{"formula": "hexagonal Ni3Sn", "xc": "r2SCAN", "modulus of rigidity [GPa]": 75, "elastic modulus (E) [GPa]": 199}
{"formula": "BaLaFeTiO6", "sg": "Pma2", "xc": "HSE06", "calculated minimum direct energy gap [eV]": 3.55, "mass density [g/cm3]": 6.41, "energy above the convex hull of competing phases [meV/atom]": 9}
{"formula": "nickel metavanadate", "sg": "C2/m", "case": "(001) surface", "xc": "r2SCAN+U", "ionization energy [eV]": 7.10}
{"formula": "YInAl2O6", "sg": "Pmc21", "xc": "r2SCAN", "mass density [g/cm3]": 5.88, "energy above the convex hull of competing phases [meV/atom]": 47, "E_coh per atom [eV atom⁻¹]": 6.15}
{"formula": "CeTh3O8", "sg": "Pm-3m", "xc": "HSE06", "calculated minimum direct energy gap [eV]": 3.53}
{"formula": "Mg2Cd3Se5", "sg": "I-4m2", "case": "interstitial H", "xc": "the study of a defect (r2SCAN+rVV10, against HSE06's band edges)", "E_f(defect) at E_F = (E_V + E_C)/2 for the most favorable chemical potentials [eV]": 1.59}
{"formula": "LiSi3As3", "sg": "P63/m", "xc": "r2SCAN+rVV10", "cell volume per atom [Å³/atom]": 24.0}
{"formula": "CdI2-type zirconium ditelluride", "xc": "r2SCAN+D4", "bulk modulus [GPa]": 24}